DFT results

With HSE06-D3(BJ)//r²SCAN+rVV10, we obtain for the reaction O-H* + MoOF4 → O-MoF4(OH)* on amorphous SiO2 with 4.1 OH per nm² (1.45 nm² cell) (remark: r2SCAN+rVV10 missed its lab check on barriers; one patch of a glass that a learned potential made; the slab has a lower form) an activation barrier (from the adsorbed state) of 0.83 eV and a transition-state energy (relative to the separated reactants) of -0.16 eV.
Calculations on the reaction Hf-O + NH3 → Hf-NH2 + H-O of one molecule with one Hf-O bond in vitreous HfO2 (for one 3.55 Å bond chosen for a low-energy transition state, attacked Hf bonded to 6 O, leaving O bonded to 3 Hf at 85°, 95° and 126° to that bond) with r²SCAN on r²SCAN+rVV10 geometries (remark: barely checked against measurements; a learned potential made the glass; other bonds change too; probably about 0.2 eV too low, to judge by coupled cluster on molecules; the search is unsure in glasses with a metal; the attacked bond doesn't fully break) yield an activation barrier (from the molecule's lowest state beside the bond) of 0.35 eV.
With HSE06-D3(BJ)//r²SCAN+rVV10, we obtain for the reaction GeCl4 → GeCl3* + Cl* on H-passivated Si(100)-2×1 with each dimer atom bonded to one H (lateral cell area: 1.18 nm²) (remark: r2SCAN+rVV10 missed its lab check on barriers) an activation barrier (from the adsorbed state) of 2.37 eV and a transition-state energy (relative to the separated reactants) of 1.89 eV.
Calculations on the reaction Si-N + NH3 → Si-NH2 + H-N of one molecule with one Si-N bond in a-SiCN:H (21 at.% H, Si46N32C26H28) (for the bond with the lowest-energy transition state found) with r²SCAN+rVV10 (remark: barely checked against measurements; the glass is a bond-switching model; this glass's gap and easiest reactions may be those of defects; probably about 0.2 eV too low, to judge by coupled cluster on molecules; the molecule may have easier ways to react) yield an activation barrier (from the molecule's lowest state beside the bond) of 0.28 eV.
Calculations on the reaction SiH3CH3(g) → SiH2CH3* + H* (dissociative adsorption) at the two atoms of one dimer (bare Ge and bare Ge) on clean Ge(001)-2×1 with −3.0% in-plane biaxial strain (2.41 nm² slab cell) with RPBE//r²SCAN+rVV10 (remark: r2SCAN+rVV10 missed its lab check on barriers) yield an activation barrier (from the adsorbed state) of 0.67 eV, a transition-state energy (relative to the separated reactants) of 0.87 eV, a reverse barrier of 1.60 eV and an overall barrier (largest rise from any state to a later one) of 0.87 eV.
With ωB97M-V//r²SCAN+rVV10, we obtain for the reaction OH* + BuCCH → C6H9* + H2O (BuCCH = 1-hexyne) on non-crystalline Al2O3 with 7.2 surface OH groups per square nanometer (lateral cell area: 1.11 nm²) (remark: r2SCAN+rVV10 missed its lab check on barriers; includes a surface proton's move; one patch of a glass that a learned potential made; the slab has a lower form) an activation barrier (from the adsorbed state) of 1.30 eV.
With r²SCAN+rVV10, we obtain for the reaction AlMe2(OiPr) → C5H12AlO* + H* (by C-H scission, on the surface's metal atoms; AlMe2(OiPr) = isopropoxodimethylaluminium) on bare TiN(100) surface (lateral cell area: 1.16 nm²) (remark: this method missed its lab check on barriers) an activation barrier (from the adsorbed state) of 1.94 eV and a transition-state energy (relative to the separated reactants) of -0.95 eV.
With HSE06-D3(BJ)//r²SCAN+rVV10, we obtain for the reaction O-H* + HfI4 → O-HfI3* + HI on β-Si3N4(0001) with 6.0 OH and 6.0 NH per nm² (1.50 nm² cell) (remark: r2SCAN+rVV10 missed its lab check on barriers; a lower path may exist; includes a surface proton's move; the slab has a lower form) an activation barrier (from the adsorbed state) of 1.79 eV.
With rev-vdW-DF2//r²SCAN+rVV10, we obtain for the reaction N2H4 → NHNH2* + H* (dissociative adsorption) on bare Ru(0001) (1.01 nm² cell) (remark: r2SCAN+rVV10 missed its lab check on barriers) an activation barrier (from the adsorbed state) of 0.87 eV, a transition-state energy (relative to the separated reactants) of -0.85 eV and a reverse barrier of 1.60 eV.
With RPBE//r²SCAN+rVV10, we obtain for the reaction N (adatom) + P (top layer) → N (top layer) + P (adatom) (an adatom's exchange into the top layer) on clean InP(110) (1.47 nm² cell) (remark: not checked against measurements; its electronic state is in doubt) an activation barrier (from an intermediate) of 1.83 eV and a reverse barrier (from an intermediate) of 1.53 eV.
With r²SCAN+rVV10, we obtain for the reaction MoCl5 → MoCl5* (between the inhibitors) at a full inhibitor layer of acetylacetone (enol) (bound by Hacac → C5H7O2* + ½ H2; 2.7 per nm²) on bare Co(0001) (1.47 nm² cell) (remark: not checked against measurements; the adsorbed precursor is ionized, so this holds only at about one per cell; the inhibitors move aside, over an unknown barrier; the top may be a constrained point on the way into the layer) an activation barrier (from the adsorbed state) of 1.64 eV.
With rev-vdW-DF2//r²SCAN+rVV10, we obtain for the reaction MoCl4* + H2 → MoHCl3* + HCl on hydroxylated monoclinic ZrO2(-111), with 4.5 bridging OH per nm², carrying the product of MoCl5 → MoCl4* + Cl* (lateral cell area: 1.33 nm²) (remark: not checked against measurements; an unconfirmed saddle; the precursor's own reaction is doubtful; the reference surface relaxed to a lower form) an activation barrier (from the adsorbed state) of 1.41 eV and a transition-state energy (relative to the separated reactants) of 1.29 eV.
With r²SCAN+rVV10, we obtain for the reaction HfCpCl3 → C5H4Cl3Hf* + H* (by C-H scission; HfCpCl3 = trichloro(cyclopentadienyl)hafnium) on bare W(110) (1.13 nm² cell) (remark: this method missed its lab check on barriers; a lower path may exist; the adsorbed molecule has a nearly broken bond) an activation barrier (from the adsorbed state) of 0.39 eV.
With HSE06-D3(BJ)//r²SCAN+rVV10, we obtain for the reaction Cl* + H* → HCl(g) (recombinative desorption) at the two atoms of one dimer (Si-Cl and Si-H) on otherwise H-covered Si(001)-2×1, with one Ge atom just under the site (2.36 nm² cell) (remark: r2SCAN+rVV10 missed its lab check on barriers; no saddle was found) an activation barrier of 3.01 eV.
With r²SCAN on r²SCAN+rVV10 geometries, we obtain for the reaction Si-F + HF → Si-F + HF of one molecule with one Si-F bond in fluorosilicate glass (SiOF) with 7% F (modelled as Si36F8O68) (at the bond with the lowest transition state found) (remark: barely checked against measurements; the glass is a bond-switching model; probably about 0.2 eV too low, to judge by coupled cluster on molecules) an activation barrier (from the molecule's lowest state beside the bond) of 1.44 eV.
Calculations on the reaction H2(g) + Cl* → H* + HCl(g) (exchange with a surface group; the two bonds swap partners) at a surface Si atom on Cl-covered Si0.75Ge0.25(001)-2×1, strained to the lattice of Si (−1.0%) (2.36 nm² cell) with r²SCAN+rVV10 (remark: not checked against measurements; one random arrangement of the alloy) yield an activation barrier (from the adsorbed state) of 1.98 eV, a transition-state energy (relative to the separated reactants) of 1.95 eV and a reverse barrier (from the adsorbed products) of 1.36 eV.